Calculations on CdPoO₃ in Cc with DFT-PBEsol yield a Debye mean of the sound speeds of 1.38 km/s, a highest sound speed in any direction of 4.38 km/s, a lowest sound speed in any direction of 0.51 km/s, an acoustic impedance of a polycrystal of 29.4 MRayl and a least lattice thermal conductivity at 300 K by Cahill's model of 0.55 W/(m K).

Calculations on ordered EuBeAs₀.₅P₀.₅ in P6̄m2 with DFT-r2SCAN (remark: metallic, and in good metals electrons carry most of the heat) yield a Debye mean of the sound speeds of 3.44 km/s, a highest sound speed in any direction of 5.33 km/s, a lowest sound speed in any direction of 2.81 km/s, an acoustic impedance of a polycrystal of 31.6 MRayl and a least lattice thermal conductivity at 300 K by Cahill's model of 0.81 W/(m K).

Calculations on SrCaSn in Pnma with DFT-r2SCAN yield a Debye mean of the sound speeds of 2.60 km/s, a highest sound speed in any direction of 4.21 km/s, a lowest sound speed in any direction of 2.04 km/s, an acoustic impedance of a polycrystal of 15.4 MRayl and a least lattice thermal conductivity at 300 K by Cahill's model of 0.43 W/(m K).

Calculations on ordered Cs₀.₅Na₀.₅Sn in P2₁/c with DFT-r2SCAN yield a Debye mean of the sound speeds of 1.47 km/s, a highest sound speed in any direction of 2.54 km/s, a lowest sound speed in any direction of 1.19 km/s, an acoustic impedance of a polycrystal of 9.9 MRayl and a least lattice thermal conductivity at 300 K by Cahill's model of 0.24 W/(m K).

With DFT-r2SCAN, we obtain for TiWO₄ in C2/m (remark: metallic, and in good metals electrons carry most of the heat) a Debye mean of the sound speeds of 4.17 km/s, a highest sound speed in any direction of 7.99 km/s, a lowest sound speed in any direction of 2.58 km/s, an acoustic impedance of a polycrystal of 54.4 MRayl and a least lattice thermal conductivity at 300 K by Cahill's model of 1.33 W/(m K).

With DFT-r2SCAN, we obtain for cubic Ca2Sn in Fm-3m a Debye mean of the sound speeds of 3.03 km/s, a highest sound speed in any direction of 4.76 km/s, a lowest sound speed in any direction of 2.60 km/s, an acoustic impedance of a polycrystal of 14.0 MRayl and a least lattice thermal conductivity at 300 K by Cahill's model of 0.49 W/(m K).

Calculations on AgBiSnSe₃ in C2/m with r²SCAN+rVV10 yield a Debye mean of the sound speeds of 1.77 km/s, a highest sound speed in any direction of 3.60 km/s, a lowest sound speed in any direction of 1.36 km/s, an acoustic impedance of a polycrystal of 24.7 MRayl and a least lattice thermal conductivity at 300 K by Cahill's model of 0.41 W/(m K).

Calculations on BaThS₆ in Pm3̄ with DFT-r2SCAN yield a Debye mean of the sound speeds of 3.22 km/s, a highest sound speed in any direction of 4.88 km/s, a lowest sound speed in any direction of 2.87 km/s, an acoustic impedance of a polycrystal of 25.2 MRayl and a least lattice thermal conductivity at 300 K by Cahill's model of 0.69 W/(m K).

Calculations on CsRh₄Zn₂P₂ in P4/mmm with DFT-r2SCAN (remark: metallic, and in good metals electrons carry most of the heat) yield a Debye mean of the sound speeds of 2.65 km/s, a highest sound speed in any direction of 5.08 km/s, a lowest sound speed in any direction of 2.02 km/s, an acoustic impedance of a polycrystal of 31.0 MRayl and a least lattice thermal conductivity at 300 K by Cahill's model of 0.68 W/(m K).

Calculations on CsHg₄Bi₃ in P4/mmm with DFT-PBE (remark: metallic, and in good metals electrons carry most of the heat) yield a Debye mean of the sound speeds of 0.95 km/s, a highest sound speed in any direction of 2.14 km/s, a lowest sound speed in any direction of 0.47 km/s, an acoustic impedance of a polycrystal of 18.3 MRayl and a least lattice thermal conductivity at 300 K by Cahill's model of 0.19 W/(m K).

With DFT-PBEsol, we obtain for Li₃Sc₃Nb₂C₄ in R3̄m (remark: metallic, and in good metals electrons carry most of the heat) a Debye mean of the sound speeds of 2.91 km/s, a highest sound speed in any direction of 8.16 km/s, a lowest sound speed in any direction of 2.00 km/s, an acoustic impedance of a polycrystal of 19.2 MRayl and a least lattice thermal conductivity at 300 K by Cahill's model of 0.96 W/(m K).

With DFT-r2SCAN, we obtain for MgCN₂ in R3̄m a Debye mean of the sound speeds of 3.33 km/s, a highest sound speed in any direction of 12.78 km/s, a lowest sound speed in any direction of 1.44 km/s, an acoustic impedance of a polycrystal of 19.0 MRayl and a least lattice thermal conductivity at 300 K by Cahill's model of 1.29 W/(m K).

With DFT-PBE, we obtain for NaThAu₂Ge₂ in P3̄m1 (remark: metallic, and in good metals electrons carry most of the heat) a Debye mean of the sound speeds of 1.78 km/s, a highest sound speed in any direction of 3.58 km/s, a lowest sound speed in any direction of 1.23 km/s, an acoustic impedance of a polycrystal of 27.6 MRayl and a least lattice thermal conductivity at 300 K by Cahill's model of 0.42 W/(m K).

Calculations on Cs₂KZn₃As₃ in P6̄2m with r²SCAN+rVV10 yield a Debye mean of the sound speeds of 2.37 km/s, a highest sound speed in any direction of 4.54 km/s, a lowest sound speed in any direction of 1.68 km/s, an acoustic impedance of a polycrystal of 17.5 MRayl and a least lattice thermal conductivity at 300 K by Cahill's model of 0.47 W/(m K).

With DFT-r2SCAN, we obtain for AgScTi₂Te₆ in P3̄1m (remark: metallic, and in good metals electrons carry most of the heat) a Debye mean of the sound speeds of 1.91 km/s, a highest sound speed in any direction of 3.64 km/s, a lowest sound speed in any direction of 1.43 km/s, an acoustic impedance of a polycrystal of 19.5 MRayl and a least lattice thermal conductivity at 300 K by Cahill's model of 0.39 W/(m K).

Calculations on NaAl(CO₃)₂ in R3̄ with DFT-r2SCAN yield a Debye mean of the sound speeds of 4.31 km/s, a highest sound speed in any direction of 9.37 km/s, a lowest sound speed in any direction of 2.94 km/s, an acoustic impedance of a polycrystal of 20.9 MRayl and a least lattice thermal conductivity at 300 K by Cahill's model of 1.47 W/(m K).

With DFT-r2SCAN, we obtain for PdF₂ in P3̄1m a Debye mean of the sound speeds of 2.23 km/s, a highest sound speed in any direction of 5.02 km/s, a lowest sound speed in any direction of 1.41 km/s, an acoustic impedance of a polycrystal of 26.8 MRayl and a least lattice thermal conductivity at 300 K by Cahill's model of 0.77 W/(m K).

Calculations on Li₅Ca₃MnN₆ in P31m with DFT-r2SCAN yield a Debye mean of the sound speeds of 4.81 km/s, a highest sound speed in any direction of 8.27 km/s, a lowest sound speed in any direction of 3.67 km/s, an acoustic impedance of a polycrystal of 20.6 MRayl and a least lattice thermal conductivity at 300 K by Cahill's model of 1.37 W/(m K).

With DFT-r2SCAN, we obtain for half-Heusler TiNiGe a Debye mean of the sound speeds of 4.16 km/s, a highest sound speed in any direction of 6.67 km/s, a lowest sound speed in any direction of 3.48 km/s, an acoustic impedance of a polycrystal of 43.8 MRayl and a least lattice thermal conductivity at 300 K by Cahill's model of 1.09 W/(m K).

With DFT-PBE, we obtain for scheelite-type BaWO₄ in I4₁/a a Debye mean of the sound speeds of 2.18 km/s, a highest sound speed in any direction of 4.08 km/s, a lowest sound speed in any direction of 1.56 km/s, an acoustic impedance of a polycrystal of 23.1 MRayl and a least lattice thermal conductivity at 300 K by Cahill's model of 0.60 W/(m K).

With DFT-r2SCAN, we obtain for elpasolite-type Rb₂NaAlF₆ a Debye mean of the sound speeds of 3.06 km/s, a highest sound speed in any direction of 4.87 km/s, a lowest sound speed in any direction of 2.60 km/s, an acoustic impedance of a polycrystal of 18.8 MRayl and a least lattice thermal conductivity at 300 K by Cahill's model of 0.89 W/(m K).

With r²SCAN+rVV10, we obtain for La₃SbSe₃ in C2 a Debye mean of the sound speeds of 2.58 km/s, a highest sound speed in any direction of 4.34 km/s, a lowest sound speed in any direction of 2.12 km/s, an acoustic impedance of a polycrystal of 27.1 MRayl and a least lattice thermal conductivity at 300 K by Cahill's model of 0.51 W/(m K).

With DFT-r2SCAN, we obtain for Re₃OsN in P6₃mc (remark: metallic, and in good metals electrons carry most of the heat) a Debye mean of the sound speeds of 3.80 km/s, a highest sound speed in any direction of 6.34 km/s, a lowest sound speed in any direction of 3.29 km/s, an acoustic impedance of a polycrystal of 120.9 MRayl and a least lattice thermal conductivity at 300 K by Cahill's model of 1.12 W/(m K).

Calculations on KZr₃Te₆ in R3̄ with DFT-r2SCAN (remark: metallic, and in good metals electrons carry most of the heat) yield a Debye mean of the sound speeds of 1.58 km/s, a highest sound speed in any direction of 3.58 km/s, a lowest sound speed in any direction of 1.05 km/s, an acoustic impedance of a polycrystal of 12.7 MRayl and a least lattice thermal conductivity at 300 K by Cahill's model of 0.28 W/(m K).

With r²SCAN+rVV10, we obtain for NaPt2AlO6 in C2/m a Debye mean of the sound speeds of 2.27 km/s, a highest sound speed in any direction of 6.70 km/s, a lowest sound speed in any direction of 1.35 km/s, an acoustic impedance of a polycrystal of 30.3 MRayl and a least lattice thermal conductivity at 300 K by Cahill's model of 0.88 W/(m K).

With r²SCAN+rVV10, we obtain for RbBe3H7 in P1 a Debye mean of the sound speeds of 3.30 km/s, a highest sound speed in any direction of 6.14 km/s, a lowest sound speed in any direction of 1.81 km/s, an acoustic impedance of a polycrystal of 8.8 MRayl and a least lattice thermal conductivity at 300 K by Cahill's model of 1.13 W/(m K).

With DFT-r2SCAN, we obtain for PaPS in I4/mmm (remark: metallic, and in good metals electrons carry most of the heat) a Debye mean of the sound speeds of 3.11 km/s, a highest sound speed in any direction of 5.04 km/s, a lowest sound speed in any direction of 2.64 km/s, an acoustic impedance of a polycrystal of 41.2 MRayl and a least lattice thermal conductivity at 300 K by Cahill's model of 0.74 W/(m K).

Calculations on FeCo₂Be in Fm3̄m with DFT-PBEsol (remark: metallic, and in good metals electrons carry most of the heat) yield a Debye mean of the sound speeds of 4.22 km/s, a highest sound speed in any direction of 7.49 km/s, a lowest sound speed in any direction of 2.95 km/s, an acoustic impedance of a polycrystal of 53.9 MRayl and a least lattice thermal conductivity at 300 K by Cahill's model of 1.40 W/(m K).

Calculations on Ti₅Be₂B₄ in Immm with DFT-PBEsol (remark: metallic, and in good metals electrons carry most of the heat) yield a Debye mean of the sound speeds of 6.57 km/s, a highest sound speed in any direction of 10.52 km/s, a lowest sound speed in any direction of 5.16 km/s, an acoustic impedance of a polycrystal of 40.4 MRayl and a least lattice thermal conductivity at 300 K by Cahill's model of 1.63 W/(m K).

With DFT-r2SCAN, we obtain for SrZrSiO5 in C2/c a Debye mean of the sound speeds of 3.85 km/s, a highest sound speed in any direction of 8.36 km/s, a lowest sound speed in any direction of 2.14 km/s, an acoustic impedance of a polycrystal of 29.2 MRayl and a least lattice thermal conductivity at 300 K by Cahill's model of 1.12 W/(m K).

With r²SCAN+rVV10, we obtain for Cs₂BiIO₆ in Fm3̄m a Debye mean of the sound speeds of 3.08 km/s, a highest sound speed in any direction of 5.13 km/s, a lowest sound speed in any direction of 2.60 km/s, an acoustic impedance of a polycrystal of 36.9 MRayl and a least lattice thermal conductivity at 300 K by Cahill's model of 0.84 W/(m K).

Calculations on GaAl3N4 in Pmn21 with DFT-r2SCAN yield a Debye mean of the sound speeds of 6.24 km/s, a highest sound speed in any direction of 9.94 km/s, a lowest sound speed in any direction of 5.33 km/s, an acoustic impedance of a polycrystal of 39.0 MRayl and a least lattice thermal conductivity at 300 K by Cahill's model of 1.59 W/(m K).